Simulation summary

SnPt2Y2 (Immm)
functional: AM05
density of states within about 0.2 eV of the Fermi level: 0.646 states/eV per atom

γ-TaNO, -4.5% strain along the [001] axis, no transverse cell relaxation
functional: GGA-PBEsol
lowest optical phonon at the zone centre (negative if imaginary): 31.97 cm⁻¹
mean electronic relative permittivity: 7.584
long-wavelength refractive index (mean over directions): 2.754

InPd2Pt (P4/mmm)
functional: r2SCAN-L
volume: 16.4 Å³/atom

GaAgNiLa (R3m), lattice parameters set to LaNiCuGa values
functional: HSE
lowest optical phonon at the zone centre (negative if imaginary): 96.49 cm⁻¹

Sn2MoZrS8 (C2/m)
functional: GGA-PBEsol
density of states within about 0.4 eV of the Fermi level: 0.451 states/eV per atom
shear modulus (Hill average): 22.11 GPa
Young's modulus (Hill average): 54.60 GPa
Poisson's ratio (Hill average): 0.235
longitudinal speed of sound in a polycrystal: 3.899 km/s
transverse speed of sound in a polycrystal: 2.296 km/s

MnAuCaSi2 (I-4m2)
functional: HSE03
net magnetic moment: 0.84 μB/atom

ZrSnBr6 (R-3)
functional: GGA-PBEsol
elastic constant C13: 13.22 GPa
elastic constant C33: 32.76 GPa
elastic constant C44: 15.47 GPa
Poisson's ratio (Hill average): 0.250
longitudinal speed of sound in a polycrystal: 2.648 km/s
transverse speed of sound in a polycrystal: 1.529 km/s

SP2O6F2 (P-3)
functional: SevenNet-l3i5+D3(BJ) (machine-learned potential)
volume: 12.7 Å³/atom

GaAgC4P2N2 (Cmm2)
functional: GGA-PBEsol
volume: 26.9 Å³/atom

FeNiP (P4/nmm)
functional: LDA
remark: doubtful: it includes the strain energy of another functional's geometry
formation energy: -0.50 eV/atom

ordered Cd0.5Zn0.5Te (P-4m2)
functional: r²SCAN
energy relative to the R3m structure: -8.80 meV/atom

ZnSnMg2O4 (Pmm2)
functional: rVV10
calculated band gap: 0.81 eV

GaZnAsS (R3m), (0001) plane strained biaxially by +1.5%
functional: MACE-MPA-0 (machine-learned potential)
energy relative to the unstrained cell: 4.348 meV/atom
mean in-plane stress, positive in tension: 2.054 GPa

Ca2Na2AsP (P-4m2)
functional: PET-OMAD-S (machine-learned potential)
volume: 26.2 Å³/atom

SnAlMn (Pnma), (001) plane strained biaxially by +0.8%
functional: GGA-PBEsol
lowest optical phonon at the zone centre (negative if imaginary): 95.12 cm⁻¹

Ag2KSb (Fm-3m)
functional: LDA
calculated band gap: 0.00 eV

Ga6NiCa (P4/mmm)
functional: GGA-PBEsol
volume: 17.4 Å³/atom

Ni2TaSi2 (I4/mmm)
functional: r²SCAN
volume: 12.6 Å³/atom

Sc2InN (P63/mmc), on the lattice of Y2InN
functional: GGA-PBEsol
phonon-limited resistivity at 300 K: 43.4 μΩ cm

In3Al4As7 (R3m)
functional: r²SCAN
formation energy: -0.50 eV/atom

InCdMg (F-43m)
functional: r²SCAN
density of states within about 0.4 eV of the Fermi level: 0.360 states/eV per atom
highest zone-centre vibration of the computed cell: 190.2 cm⁻¹

CuV2C (R3m)
functional: r²SCAN
volume: 11.4 Å³/atom

CaSr5As4 (P-3m1)
functional: GGA-PBEsol
elastic Debye temperature: 211.2 K

In4NP3 (R3m)
functional: HSE
calculated band gap: 0.00 eV

La2BaO4 (Cmcm)
functional: GGA-PBEsol
formation energy: -3.19 eV/atom

AuRu2Y3 (P4/mmm), under uniaxial strain of +1.5% in the [100] direction
functional: r2SCAN-L
volume: 21.0 Å³/atom

CMo2 (P-3m1)
functional: r²SCAN
density of states within about 0.4 eV of the Fermi level: 0.494 states/eV per atom

Mg2PbHg3Se3Te3 (Cm)
functional: PET-MAD-S 1.6 (machine-learned potential)
volume: 32.6 Å³/atom

Mn2GaC MAX phase (P63/mmc)
functional: GGA-PBEsol
bulk modulus: 183 GPa

Co9TiTa2 (P-3m1), (0001) plane strained biaxially by -3%
functional: LDA
density of states within about 0.4 eV of the Fermi level: 1.184 states/eV per atom

Hf3TiPd2 (P4mm), -0.8% biaxial strain in the (001) plane
functional: HSE
density of states within about 0.2 eV of the Fermi level: 0.529 states/eV per atom
energy relative to the unstrained cell: 0.146 meV/atom
mean in-plane stress, positive in tension: -0.631 GPa

VK3Se4 (I-43m)
functional: LDA
lowest optical phonon at the zone centre (negative if imaginary): 64.26 cm⁻¹